Computed values

Compound & Space group & System & Theory & Remark & Result \\
\hline
wurtzite ZnO & P63mc & interstitial Cr & DD-RSH-CAM & a lower state may be missing; a charge may not be stable; this method missed its lab check on levels & ZPL energy for electron capture by the +4 charge state 3.72 eV; lattice relaxation energy for electron capture by the +4 charge state 2.05 eV; emission peak energy for radiative electron capture in charge state +4 1.66 eV; emission FWHM at 300 K for electron capture in charge state +4 0.95 eV \\
cubic indium oxide & - & point defect Li$_{\mathrm{In}}$, 6-coordinate In site, mean In–O bond length 2.19 Å, spin-only moments 1 μB (charge -1) and 0 μB (charge -2) & HISS & one charge is never the lowest (negative U); the host also self-traps holes; such values missed their lab check & PL FWHM (0 K, hole capture, initial charge -2) 0.47 eV \\
monoclinic HfO2 & P21/c & Si on Hf's site next to a vacancy of O, charge -1, spin 1/2, on the O site with 3 Hf at a mean 2.08 Å, about C1 symmetry, nucleus: O with 1 Si at 1.74 Å and 2 Hf at 2.09 to 2.13 Å, 1.74 Å from the atom with the most spin & HSE06 & - & ¹⁷O isotropic hyperfine coupling constant -7.04 MHz; oxygen-17 anisotropic hyperfine constant b, defined by A∥ = a + 2b -2.66 MHz; spin density integrated over the atom's Voronoi cell 0.030 electrons; PAW-sphere s spin population of the atom 0.001 electrons; net p-electron spin within the atom's projector augmented-wave sphere 0.006 electrons \\
the gas-phase dissociation InCl3(PMe3)⁺ (in loosely held pieces) → InCl2(PMe3) + Cl⁺ & - & - & ωB97M-V//ωB97X-D3(BJ) & not checked against measurements & D(0 K) 8.19 eV \\
Ge(001)-(2×1) with all other surface sites capped by H & - & reaction SiHCl3(g) → SiHCl2* + Cl* (dissociative adsorption) at the two atoms of one dimer (bare Ge and bare Ge), cell cross-section 2.56 nm² parallel to the surface & transition-state theory on r2SCAN+rVV10 & this method missed its lab check on barriers & base-10 logarithm of the per-site rate (s⁻¹, per free site) of barrier crossing from the gas at 1 Torr and 300 °C 0.5; base-10 logarithm of the per-site rate (s⁻¹, per free site) of barrier crossing from the gas at 1 Torr and 400 °C 0.6; base-10 logarithm of the per-site rate (s⁻¹, per free site) of barrier crossing from the gas at 1 Torr and 500 °C 0.7; log10 k$_{ads}$→TS (k in s⁻¹) at 300 °C 8.6; log10 k$_{ads}$→TS (k in s⁻¹) at 400 °C 9.1; log10 k$_{ads}$→TS (k in s⁻¹) at 500 °C 9.4 \\
hydrogenated amorphous Si network (H$_{12}$Si$_{108}$) in which 10% of the atoms are H & - & reaction Si-H + H2 → Si-H + H2 of one molecule with one Si-H bond, for a typical Si–H bond of 1.5 Å, d(Si–H) = 1.50 Å and d(Si–Si) = 2.33, 2.35, 2.48 Å at the attacked Si, departing H coordinated to 1 Si & PBE0-D3(BJ) on r2SCAN+rVV10 geometries & barely checked against measurements; a learned potential made the glass; other bonds change too; probably about 0.2 eV too low, to judge by coupled cluster on molecules & E$_{act}$ with respect to the molecule's most favorable state next to the bond 2.31 eV \\
amorphous InGaZnO_x (In/Ga/Zn molar ratio 2/1/1) & - & O atom (bonded to 3 In; 3.13 Å from the defect) at an O vacancy holding one H (charge +1; as H on metal; the missing O was bonded to 1 In and 2 Ga; nearest metals In at 1.9 Å, Ga at 2.4 Å, Ga at 2.7 Å, Zn at 3.2 Å and Zn at 3.3 Å) & r2SCAN & not checked against measurements; a learned potential made the glass; without the cell's charged background, about 0.2 eV higher per unit of positive charge; with the core hole its sign may differ & initial-state oxygen 1s core-electron binding energy minus its mean value in the film without defects -0.43 eV; O 1s binding energy shift without final-state effects, relative to the same atom in the absence of the defect -0.10 eV \\
RuCl2(CO)3(a) → RuCl(CO)3(a) + Cl(a) on the Ru(0001) facet & - & - & rev-vdW-DF2 & this method puts whole depositions too far uphill & reaction energy with each species adsorbed separately -0.90 eV \\